First-principles data

compound & case & method & remark & result \\
\hline
polar orthorhombic (Pca21) HfO2 with La on 6.25% of the cation sites and compensating vacancies on 1.56% of the O sites, with the dopants filling adjacent cation planes in turn, normal to the polar phase's c axis & stress-free, Hf30La2O63 cell, uniform polarization reversal through the tetragonal structure & r2SCAN+rVV10 & this method missed its lab check; the tetragonal structure is distorted; real films switch at far lower fields & intrinsic coercive field from the path's steepest slope (forward) 20.8 MV/cm; intrinsic coercive field from the path's steepest slope (backward) 9.1 MV/cm \\
adatom of F on free-standing puckered monolayer SnS & - & HSE & one charge is never the lowest in HSE06 (negative U); such values missed their lab check & transition level above valence band (+1/0) 1.11 eV; transition level below conduction band (+1/0) 1.12 eV; transition level relative to the vacuum level (+1/0) -4.10 eV; transition level above valence band (0/-1) 0.76 eV; transition level below conduction band (0/-1) 1.48 eV; transition level relative to the vacuum level (0/-1) -4.46 eV \\
[NbO(NO$_{3}$)(OH)$_{2}$(H$_{2}$O)$_{2}$](aq) & distorted octahedral, singlet, ligand bound by 1 O; ligand, in any protonation state: nitrate & B3LYP-D4/C-PCM with no outer waters & - & O-H bond length of the most positive H 0.972 Å; zero-point energy 246.3 kJ/mol; coordination number of Nb 6 \\
reaction Al(C2H5)(acac)* → Al(acac)* + C2H5* on Al/Rh-terminated RhAl(110) & acac: acetylacetonate & RPBE//rev-vdW-DF2 & the top lies below the separated reactants or products & activation barrier from the adsorbed reactant -0.06 eV \\
non-polar orthorhombic (Pbcn) Hf0.75Zr0.25O2 with uncompensated vacancies on 3.12% of the O sites & stress-free, one quasi-random Hf24Zr8O62 cell & r²SCAN & not checked against measurements & shortest edge of the pseudocubic cell 4.944 Å; middle edge of the pseudocubic cell 5.202 Å; longest edge of the pseudocubic cell 5.694 Å \\
the gas-phase dissociation V(O)Me3 → VMe3 + O & - & B2GP-PLYP-D3(BJ)//ωB97X-D3(BJ) & not checked against measurements & bond dissociation energy at 0 K 7.32 eV \\
Ru(0001) with 1.0 O per nm² on its terrace & etch step *Ru + *O → RuO(g) (the Ru is an adatom, and takes O from the terrace), 1.01 nm² cell & r2SCAN+rVV10 & its electronic state is in doubt; the open-shell product is less sure & zero-point correction to the reaction energy (to the separated products) -0.06 eV \\
clean ($\bar{1}$11) face of ZrO$_{2}$ in the monoclinic phase & surface Zr atom (bonded to 6 O, and to Cl of the adsorbate; 1.4 Å below the adsorbate-free surface's top heavy atom) beside intact adsorbed SiMe3Cl, coverage 0.75 per nm² & HSE06 ΔSCF on r2SCAN+rVV10 geometries & its lab check passed, but had no case like this; its calibration, in a metal, may not carry over; at best metastable, as a reacted form is lower; less sure for a transition metal in a compound & core-level Zr 3d5/2 binding energy (from the vacuum level of the adsorbate-free surface, calibrated to one measured line) 186.89 eV \\
melt-quenched amorphous InGaZnO$_{4}$ (quench rate 270 K/ps) & O atom (bonded to 3 Zn; 3.12 Å from the defect) at interstitial H (charge +1; as a hydroxyl; nearest metals Zn at 2.4 Å, Zn at 2.6 Å, In at 2.7 Å, Ga at 3.0 Å and In at 3.0 Å) & r²SCAN & not checked against measurements; a learned potential made the glass; includes a lasting rearrangement of the glass; without the cell's charged background, about 0.2 eV higher per unit of positive charge; with the core hole its sign may differ & initial-state O 1s binding-energy shift (relative to its element's mean in the defect-free film) -0.41 eV; initial-state O 1s binding-energy shift (relative to the same atom without the defect) 0.10 eV \\
gas-phase dissociative electron attachment e⁻ + Zr(iPr)(OMe)3 → Zr(iPr)(OMe)2 + OCH3⁻ & - & PBE0-D3(BJ)//ωB97X-D3(BJ) & not checked against measurements & thermochemical threshold energy at 0 K 3.48 eV \\
surface reaction ScHBr$_{2}$(ads) + H(ads) → ScBr$_{2}$(ads) + H$_{2}$(ads) on Al/Sc-terminated Al$_{3}$Sc(111) & - & r2SCAN+rVV10//rev-vdW-DF2 & this method puts whole depositions too far uphill & reaction energy (each species adsorbed separately) 0.58 eV \\
an isolated pair of neutral Mn and Hf atoms & lowest electronic state found, relative to the separate atoms & scalar-relativistic Hartree-Fock & not checked against measurements & interaction energy (0.7 Å apart) 658.9 eV; interaction energy (0.8 Å apart) 369.2 eV; interaction energy (0.9 Å apart) 213.4 eV \\